Crystal & Symmetry & Functional & Remark & Energy of mixing ΔE_mix (reference states: BaAg₂SnS₃Se and BaAg₂SnTe₃Se, both in space group P1) [meV atom⁻¹] \\
\hline
Ag₂BaS₂SeSnTe & P1, no. 1 & MACE-MPA-0 (machine-learned potential) & doubtful: the cell and its end members may not have kept one structure & 9.030 \\